First-principles data

Compound	Symmetry	Case	Method	Remark	Result
Si0.5Ge0.5(100) 2×1 with a single F bonded to each dimer atom	-	etch step (*Si)2GeF2 + HF(g) → (*Si)GeF3 + *SiH (HF breaking the Ge-Si back bond; once the site has reacted with 1 F2), initial bond lengths at one Ge site: Ge–F 1.72 and 1.77 Å, Ge–Si 2.39 and 2.40 Å, cell area 1.22 nm²	r2SCAN+rVV10	this method missed its lab check on barriers; one random arrangement of the alloy	E_a from the adsorbed state 1.90 eV; energy of the transition state relative to the isolated reactants 1.35 eV; transition-state energy relative to the final state, E_TS − E_FS 1.67 eV
bare (111) face of copper	-	reaction HfCp(NMe2)3 → C11H22HfN3* + H* (by C-H scission; HfCp(NMe2)3 = (cyclopentadienyl)tris(dimethylamido)hafnium) at a full inhibitor layer of iodoethane (bound by EtI → C2H5* + I*; 2.7 per nm²), supercell area of 1.48 nm²	rev-vdW-DF2//r2SCAN+rVV10	not checked against measurements; an unconfirmed saddle; the inhibitors move aside, over an unknown barrier	apparent barrier (transition state vs. separated reactants) 0.21 eV; activation barrier relative to the adsorbed state 0.90 eV; transition-state destabilization by the inhibitor (positive if raised), inhibited minus uninhibited surface at their respective best sites 0.55 eV
Ge(100)-(2×1):H with one H bonded to each Ge of every dimer	-	band of the antisymmetric C-H stretch of CH3 bonded to Si (6 modes per cell) at the reacting site after the step Ge-H* + SiMe3(NMe2) → Ge-SiMe3* + HNMe2, simulation cell of 1.3 nm²	r2SCAN+rVV10	the product may have lower forms	ω_harm (intensity-weighted mean) 3093 cm⁻¹; anharmonicity-corrected wavenumber (Morse model) 2965 cm⁻¹; harmonic wavenumber with deuterium substituted for hydrogen 2287 cm⁻¹
elementary step Al(C2H5)3Cl* + Ta(CH3)3Cl* → Ta(C2H5)(CH3)3Cl* + Al(C2H5)2Cl* on Al-terminated Al3Ta(110)	-	-	rev-vdW-DF2	this method puts whole depositions too far uphill	Δ_rE for separately adsorbed species 0.26 eV
bare α-Al2O3(0001)	-	C atom (bonded to H and 2 C; one of 5 alike) of intact adsorbed MgCp2, coverage 0.73 per nm²	HSE06 ΔSCF on r2SCAN+rVV10 geometries	its lab check passed, but had no case like this; partly dissociated, with a bond stretched by over 18%	C 1s binding energy (referenced to the vacuum level of the adsorbate-free surface, calibrated to one measured line) 288.94 eV
Ru(dmpd)2 adsorbed on Ru(0001) precovered with 7.5 NH per nm²	-	1.59 nm² cell, dmpd: 2,4-dimethylpentadienyl	rev-vdW-DF2	this method missed its lab check on clean surfaces	E_ads (negative if bound) -0.26 eV
first transition state in the aqueous cleavage of the Si-O bond of SiH2(OH)-OSiH3 (a cluster model of hydrogen silsesquioxane) by acid hydrolysis with H3O⁺	-	3 further explicit waters, etchant at 1 mol/L, associative path; at this point: Si-O forms and H transfer	B3LYP-D4/C-PCM	-	Si-O bond distance (bond to the leaving group) 1.834 Å; imaginary frequency magnitude 305 cm⁻¹; internuclear distance of the nascent Si–O bond 1.985 Å; bond angle between the attacking and departing groups 175 deg
Ni2BaP2	I4/mmm	structure optimized with r2SCAN	r2SCAN with spin–orbit coupling + Boltzmann transport with a constant mean free path	not checked against measurements	three-axis-averaged transverse orbital Δρ/ρ(0) at Bℓ = 100 T nm (ℓ the mean free path) 0.74 %; three-axis-averaged transverse orbital Δρ/ρ(0) at Bℓ = 1000 T nm (ℓ the mean free path) 33 %; orbital LMR at B × MFP = 100 T nm (mean of three axes) 0.21 %; orbital LMR at B × MFP = 1000 T nm (mean of three axes) 10 %
PdSc2	Fd-3m	structure optimized with r2SCAN	HSE06 + Boltzmann transport with a constant mean free path	the same calculation in r2SCAN missed its lab check; it has a gap, or nearly one, in some functional, so may be no metal	Hall carrier concentration n_H at 295 K (from the magnitude of the mean R_H) 3.91 ×10²² cm⁻³; μ_H/λ at 295 K (mean free path λ in nm) 0.546 cm2/V·s
clean Ru(0001) surface versus an a-HfO2 surface with 6.7 OH groups per nm²	-	initial uptake of (ethylcyclopentadienyl)(pyrrolyl)ruthenium with no inhibitor, under 10 Pa of precursor	transition-state theory on optB88-vdW//r2SCAN+rVV10 (no better than guessing on published processes)	r2SCAN+rVV10 missed its lab check on sticking probabilities; first steps on ideal surfaces, not a film's selectivity; one patch of a glass that a learned potential made; the limits are for a further step that takes 1 s or no time; this approach missed its lab check on selectivity; uptake on HfO2 may be too high; uptake on Ru(0001) may be too high	minimum log10 ratio of the uptake rate on Ru(0001) to that on HfO2 at 250 °C 0.0; minimum log10 ratio of the uptake rate on Ru(0001) to that on HfO2 at 350 °C 0.0; upper limit of log10 of the uptake rate on Ru(0001) over that on HfO2 at 250 °C 4.4; upper limit of log10 of the uptake rate on Ru(0001) over that on HfO2 at 350 °C 4.1
gas-phase dissociative ionization e⁻ + B(SiMe3)Cl2 → B(SiMe3)Cl⁺ + Cl + 2 e⁻	-	-	PBE0-D3(BJ)//ωB97X-D3(BJ)	not checked against measurements	thermochemical reaction threshold ΔE(0 K) 11.42 eV
perovskite SrTiO3 with 1 Nb for Ti and 1 N for O in 4 formula units	-	lowest arrangement found, stress-free, space group P4, pseudocubic axes a ≤ b ≤ c	r2SCAN+rVV10	not checked against measurements; functionals disagree on whether it's polar; omits the quantum motion that keeps real SrTiO3 non-polar; includes local shifts around the defects	site-averaged Ti polar displacement δ_a 0.000 Å; average Ti polar off-centering along b 0.000 Å; avg. Ti polar shift ∥ c 0.124 Å
low-density a-InGaZnO4 (ρ = 4.75 g/cm³)	-	Zn atom (bonded to 4 O at 1.88 to 2.13 Å), pristine, quenched model 3	HSE06 on r2SCAN geometries	such values missed their lab check; a learned potential made the glass	C_Q (e²qQ/h) of ⁶⁷Zn -34.2 MHz
In-Ga-Zn oxide (amorphous, 3:1:2 metal atomic ratio)	-	In atom (bonded to 5 O at 2.04 to 2.21 Å), pristine, quenched model 4	r2SCAN with semicore states	such values missed their lab check, which had only other elements; a learned potential made the glass	¹¹⁵In nuclear quadrupole coupling constant (C_Q) -209 MHz
In-Ga-Zn oxide (amorphous, 1:1:2 metal atomic ratio)	-	O atom (neighbours Zn at 2.05 Å (which has 4 O), In at 2.18 Å (6 O), In at 2.21 Å (5 O), In at 2.29 Å (5 O); 2.87 Å from the defect) at an O vacancy holding one H (charge +1; as H on metal; the missing O was bonded to 1 In, 1 Ga and 2 Zn; nearest metals Zn at 1.9 Å, Ga at 1.9 Å, In at 2.2 Å, Zn at 2.4 Å and In at 3.4 Å)	r2SCAN ΔSCF	not checked against measurements; a learned potential made the glass; without the cell's charged background, about 0.2 eV higher per unit of positive charge	E_B(O 1s) − ⟨E_B(O 1s, defect-free film)⟩ -0.49 eV
AlH2(N(CH3)2)(ads) → AlH(N(CH3)2)(ads) + H(ads) on RuAl(100) (Al-terminated)	-	-	RPBE//rev-vdW-DF2	this method puts whole depositions too far uphill	Δ_rE for separately adsorbed species 0.44 eV
gaseous Co(tBu-dad)	-	name: (1,4-di-tert-butyl-1,4-diazabutadiene)cobalt	ωB97X-D3(BJ)	a ground state's spin is unsure	Co–N interatomic distance (central atom to ligand) 1.967 Å; ∠N–Co–N 88 deg
gas-phase dissociative electron attachment e⁻ + Ge(NMe2) → Ge⁻ + NMe2	-	-	B2GP-PLYP-D3(BJ)//ωB97X-D3(BJ)	not checked against measurements	thermochemical reaction threshold ΔE(0 K) 2.11 eV
amorphous indium-zinc oxide (1:3 In:Zn)	-	Zn atom (bonded to 4 O; 3.86 Å from the defect) at interstitial H (charge -1; as a hydroxyl; nearest metals In at 2.3 Å, Zn at 2.4 Å, Zn at 2.6 Å, In at 2.7 Å and Zn at 2.7 Å)	r2SCAN	not checked against measurements; a learned potential made the glass; it may ionize in a larger cell; metals trap two of the electrons, and in HSE06 such forms are almost never as stable as charge +1; without the cell's charged background, about 0.2 eV higher per unit of positive charge; with the core hole its sign may differ	Zn 1s binding energy shift without final-state effects, relative to the Zn average in the defect-free film -0.04 eV; initial-state Zn 1s core-level binding energy shift relative to the same atom in the defect-free structure 0.10 eV
clean (-111) surface of monoclinic HfO2	-	ordered monolayer of the thiol C12H23F3S (R-SH → RS* + H*, R = 12,12,12-trifluorododecyl, H* on a surface anion), 2.29 molecules per square nanometre, with 1 in the computational cell	rev-vdW-DF2	this kind of calculation missed its lab check	SAM thickness (uncoated surface's top atom to molecules' top atom, H atoms excluded) 8.5 Å
α-cristobalite SiO2(101) with 2.4 OSiMe3 and 2.4 OH per nm²	-	Zr atom (bonded to 4 Cl, and to O of the surface) of intact adsorbed ZrCl4, coverage 0.61 per nm²	PBEsol ΔSCF on r2SCAN+rVV10 geometries	its lab check passed, but had no case like this; one of several forms of this termination; its calibration, in a metal, may not carry over; less sure for a transition metal in a compound	Zr 3d5/2 binding energy (referenced to the vacuum level of the adsorbate-free surface, calibrated to one measured line) 187.39 eV
gas-phase dissociative electron attachment e⁻ + GeMeF → GeF + CH3⁻	-	-	r2SCAN-D4//ωB97X-D3(BJ)	not checked against measurements	thermochemical reaction threshold ΔE(0 K) 2.74 eV
polar orthorhombic (Pca21) ZrO2 with Sr on 3.12% of the cation sites and compensating vacancies on 1.56% of the O sites	-	(111) film at -2% biaxial strain, one quasi-random Zr31SrO63 cell, uniform polarization reversal through the tetragonal structure	r2SCAN+rVV10	not checked against measurements	energy barrier for polarization reversal 43.4 meV per formula unit; total energy change on polarization reversal with the dopant configuration frozen 36.7 meV per formula unit; P_s along c (ΔP/2) 51.9 μC cm⁻²; spontaneous polarization along the film normal 30.9 μC cm⁻²
reactant complex of the gas-phase reaction Al(CH3CH(CH3)O)(CH3)2 + Si(OCH3)(OSiH3)3 → Al(OSi(OSiH3)3)(CH3CH(CH3)O)(CH3) + C2H6	-	singlet; second reactant: a molecular model of a methoxy group; surface modeled: silica	ωB97X-D3(BJ)	-	interatomic distance R(Al-C) for the bond cleaved during the reaction 1.96 Å; MBO(Al–C) for the bond broken during the reaction 1.17; interatomic distance R(C-O) for the bond cleaved during the reaction 1.44 Å; MBO(C–O) for the bond broken during the reaction 0.83; r_Al–O (bond formed during the reaction) 1.95 Å; bond order (Mayer) of the Al–O bond formed on going from reactants to products 0.45
gaseous TiH2Cl2	-	name: dichlorodihydridotitanium	r2SCAN-D4//ωB97X-D3(BJ)	not checked against measurements	vertical ionization energy 11.26 eV; first adiabatic ionization energy (cation relaxes to a rearranged structure) 7.92 eV; electron affinity at the fixed neutral geometry 1.65 eV; adiabatic electron affinity 2.06 eV; anion vertical detachment energy 2.30 eV
α-arsenic selenide	-	interstitial Cu atom (Cu_i)	DD-RSH-CAM	a lower state may be missing; a charge may not be stable; this method missed its lab check on levels	no-phonon line energy for electron trapping by the defect in charge state +2 1.92 eV; lattice relaxation energy for electron capture by the +2 charge state 0.22 eV; PL peak position for radiative electron capture by the +2 charge state 1.70 eV; photoluminescence linewidth at 300 K for recombination of a conduction-band electron with the defect in charge state +2 0.26 eV
12.5 cat.% Gd + 6.25 cat.% Ce co-doped tetragonal ZrO2 (P42/nmc) with compensating O vacancies on 3.12% of O sites	-	zero stress, one Zr26Gd4Ce2O62 special quasirandom structure (SQS)	LDA	the same calculation in r2SCAN+rVV10 missed its lab check	mean static k value at fixed strain 32.1; lowest principal clamped static permittivity ε^S 26.8; intermediate principal static dielectric constant (strain-clamped) 32.7; maximum principal value of the clamped static dielectric tensor (constant strain) 36.7
gas-phase reaction WO2Br → WOBr + O	-	-	ωB97M(2)//PBE0-D3(BJ)	not checked against measurements	298 K enthalpy of reaction 693.7 kJ mol⁻¹
aluminum-doped Hf0.5Zr0.5O2, monoclinic P21/c polymorph, 18.8% cation-site substitution, 4.69% of O sites vacant as compensation	-	zero stress, one Hf13Zr13Al6O61 special quasirandom structure (SQS)	PBEsol	not checked against measurements	minimum pseudocubic lattice parameter 5.038 Å; intermediate pseudocubic lattice parameter 5.125 Å; largest pseudocubic lattice parameter 5.195 Å
free pair of neutral ruthenium and lanthanum atoms	-	lowest state found, referenced to the free atoms	scalar-relativistic r2SCAN	not checked against measurements	interaction energy at a separation of 0.8 Å 656.3 eV; interaction energy at a separation of 0.9 Å 410.1 eV; interaction energy at a separation of 1 Å 251.8 eV
C-for-O substitution in the TiN(001)/a-Ta2O5/TiN(001) stack (excess O: 5.2 nm⁻²)	-	in the interfacial atomic layer of the electrode at interface 1, 1 Ta and 1 Ti nearest neighbours, areal density 8.6×10¹³ cm⁻²	r2SCAN	one site in one model; the defect moves or rebonds away from this site	shortest bond distance from the C atom, to a neighboring N 1.39 Å; Bader charge of the C atom -0.84 e
the gas-phase dissociative ionization e⁻ + Co(NH2) → Co⁺ + NH2 + 2 e⁻	-	-	PBE0-D3(BJ)//ωB97X-D3(BJ)	not checked against measurements	thermochemical reaction threshold ΔE(0 K) 10.33 eV